With PBEsol on rescaled r2SCAN geometries, we obtain for (001) cleavage through a layer of substitutional Ni on Mo sites in moly disilicide in I4/mmm, no. 139 (C11b structure, 2.44 Ni per nm² or 1 per 4 primitive cells of the plane, charge-neutral cell, cleaved between atomic planes 1.33 Å apart, Si-terminated on both sides) (remark: not checked against measurements) a change in the relaxed work of separation per Ni atom (its segregation energy from the crystal to the new surface, negative if it embrittles) of -2.04 eV, a relative change in the relaxed work of separation (from the pure crystal's) of -15.2 % and a relaxed work of separation (both faces together) of 4.47 J/m².